{"compound": "Ba3SbO", "space_group": "Pm-3m", "method": "r²SCAN+rVV10", "net spin moment [μB per atom]": 0.00}
{"compound": "Nb₃B₂", "space_group": "No. 127", "system": "(201)-oriented surface", "method": "GGA-PBE", "surface energy per unit area [J/m2]": 2.80}
{"compound": "BaGa₂SiTe₆", "space_group": "No. 15", "system": "non-spin-polarized", "method": "r²SCAN+rVV10", "theoretical minimum direct energy gap [eV]": 0.59}
{"compound": "AlB₂", "space_group": "No. 191", "method": "r²SCAN", "net spin moment [μB per atom]": 0.00}